Computed values

r2SCAN gives LaMnGa6 in P4/mmm a universal anisotropy index of 2.6.